{"formula": "Zr5InBi3(10-10)", "sg": "P63/mcm", "xc": "r2SCAN", "surface energy [J/m2]": 0.96}